{"compound": "Rb2AuI8", "space_group": "C2/m", "method": "r2SCAN+rVV10", "formation energy [eV/atom]": -0.59}
{"compound": "MgAgInSn", "space_group": "Cm", "method": "r²SCAN", "formation energy [eV/atom]": -0.04}
{"compound": "Ba2CdPuS5", "space_group": "Cmc21", "method": "r2SCAN+rVV10", "formation energy [eV/atom]": -1.91}
{"compound": "Ba2SbO2Se2", "space_group": "I4/mmm", "method": "r²SCAN", "formation energy [eV/atom]": -1.93}
{"compound": "Sc3Mg2Ni2", "space_group": "Cmmm", "method": "r²SCAN", "formation energy [eV/atom]": -0.25}
{"compound": "Y3CO2", "space_group": "Immm", "method": "r²SCAN", "formation energy [eV/atom]": -2.40}
{"compound": "Mg6Rh", "space_group": "Cmcm", "method": "r²SCAN", "formation energy [eV/atom]": -0.20}
{"compound": "Ba4SnAs4", "space_group": "P42/nmc", "method": "r2SCAN+rVV10", "formation energy [eV/atom]": -1.19}
{"compound": "Li2BaSbH", "space_group": "Cmcm", "method": "r²SCAN", "formation energy [eV/atom]": -0.85}
{"compound": "Cs2B2S3O13", "space_group": "P21/c", "method": "r²SCAN", "formation energy [eV/atom]": -1.91}
{"compound": "Rb6GeF12", "space_group": "R-3", "method": "r²SCAN", "formation energy [eV/atom]": -2.59}
{"compound": "BaHg4", "space_group": "I4/mmm", "method": "r²SCAN", "formation energy [eV/atom]": -0.44}
{"compound": "LiMgMoF6", "space_group": "P-31c", "method": "r2SCAN+U", "formation energy [eV/atom]": -3.23}
{"compound": "YPt5Sn2", "space_group": "Immm", "method": "r²SCAN", "formation energy [eV/atom]": -0.76}
{"compound": "ordered Zr1.5Ti0.5Pd", "space_group": "P4mm", "method": "r²SCAN", "formation energy [eV/atom]": -0.46}
{"compound": "Rb2PbHgCl6", "space_group": "R-3", "method": "r2SCAN+rVV10", "formation energy [eV/atom]": -1.61}
{"compound": "Sc2Ru3In", "space_group": "Cmmm", "method": "r²SCAN", "formation energy [eV/atom]": -0.41}
{"compound": "Tl2Sr3Cl8", "space_group": "C2/m", "method": "r2SCAN+rVV10", "formation energy [eV/atom]": -2.31}
{"compound": "TiNbRhAu", "space_group": "P4mm", "method": "r²SCAN", "formation energy [eV/atom]": -0.44}
{"compound": "MnPt2Ga2", "space_group": "Pmmn", "method": "r²SCAN", "formation energy [eV/atom]": -0.63}
{"compound": "C4HBr2NO2", "space_group": "P21/c", "method": "r2SCAN+rVV10", "formation energy [eV/atom]": -0.29}
{"compound": "Ba2Ag3GaAl4", "space_group": "P-4m2", "method": "r²SCAN", "formation energy [eV/atom]": -0.26}
{"compound": "MgAlF5", "space_group": "C2/c", "method": "r²SCAN", "formation energy [eV/atom]": -3.82}
{"compound": "Na2Pb3ThTe6", "space_group": "C2/m", "method": "r2SCAN+rVV10", "formation energy [eV/atom]": -0.91}
{"compound": "Fr2NaGaP2", "space_group": "Ibam", "method": "r2SCAN+rVV10", "formation energy [eV/atom]": -0.58}
{"compound": "C8H20N2O10", "space_group": "P21/c", "method": "r2SCAN+rVV10", "formation energy [eV/atom]": -0.69}
{"compound": "Hf2Zn2Al", "space_group": "P4/mbm", "method": "r²SCAN", "formation energy [eV/atom]": -0.34}
{"compound": "Sc11Mg9Zn4", "space_group": "Cmmm", "method": "r²SCAN", "formation energy [eV/atom]": -0.14}
{"compound": "Ca2(PO4)Br", "space_group": "Pbcm", "method": "r²SCAN", "formation energy [eV/atom]": -3.01}
{"compound": "CaNi2O4", "space_group": "C2/m", "method": "r2SCAN+U", "formation energy [eV/atom]": -1.58}
{"compound": "Ba2Al2Si3", "space_group": "C2/m", "method": "r²SCAN", "formation energy [eV/atom]": -0.36}
{"compound": "ordered Ba2.5Sr2.5Bi3", "space_group": "Amm2", "method": "r2SCAN+rVV10", "formation energy [eV/atom]": -1.12}